First-principles data

Task: estimate the DFT-LDA result for Hf3ZrSe4Te4 (Cm).
Answer: theoretical band gap E_g 0.00 eV

Q: What does r²SCAN give for Cd_In in InGaTe2 (R-3m) (on 1 of 13 sublattice sites)?
A: The density of states within about 0.4 eV of the Fermi energy is 0.379 states/eV per atom.

Task: estimate the rev-vdW-DF2 result for a sheet of 3R-MoS2 (4 ML) (remark: doubtful).
Answer: CBM depth below vacuum 4.42 eV
When MoS2 (P63/mmc) is measured, the electron affinity is 4 eV.

Task: estimate the GGA-PBE result for Bi_Ti (site 1 of 2) in WTi3O8 (Cmmm) (on 1 of 6 sublattice sites) (remark: doubtful).
Answer: density of states within about 0.4 eV of the Fermi energy 0.345 states/eV per atom, electron spin polarization in an energy window around E_F 38.38 % and net spin magnetisation per cell 2.741 μB

Q: What does PBE+D3(BJ) give for a sheet of 2H beta-GaSe (2 ML)?
A: The cleavage energy E_cl is 0.30 J m⁻².

Q: What does GGA-PBE give for W_Nb (next to 3 C and 3 N) in Ti3Nb2C2N3 (R3m) (W doping level: 25%)?
A: The a-axis length is 3.057 angstrom, the c is 37.99 angstrom, the avg. dopant–NN distance (6 neighbors) is 2.189 angstrom and the relative change in mean atomic volume is -0.654 %.

Task: estimate the r2SCAN+rVV10 result for the (100) facet of CaMnSi (P4/nmm) (9.7 Å thick film) (remark: doubtful: it includes the strain energy of another functional's geometry).
Answer: surface energy 1.37 J m⁻²

Task: estimate the GGA-PBE result for the (11-20) facet of Mg2SSe (R3m) (4.1 Å thick film).
Answer: CBM depth below vacuum 3.26 eV

Q: What does GGA-PBEsol give for Mn_i[0] in CsMnSb (P4/nmm) (24-atom cell, chemical potentials of the pure elements)?
A: The formation energy E_f is 1.84 eV.

Task: estimate the GGA-PBE result for the (11-20) facet of In2PSb (P3m1) (6.6 Å thick film).
Answer: CBM depth below vacuum 4.19 eV

Q: What does GGA-PBE give for Y_Sc (site 1 of 2) in Sc2In3GaN6 (P4mm) (on 1 of 8 sublattice sites)?
A: The substitution energy E_sub is 0.36 eV.

Q: What does GGA-PBEsol give for La2GaAl2As (Imm2)?
A: The density of states within about 0.4 eV of the Fermi energy is 0.342 states/eV per atom.